We ran PBEsol on KZnSb [P-6m2] ((0001)-plane biaxial strain: +3%) (remark: without LO-TO splitting) and found that its highest zone-center phonon frequency is 182 cm-1.

When tetragonal ZrH2 is calculated with PBEsol (remark: without LO-TO splitting), the highest zone-center phonon frequency is 1303 cm-1.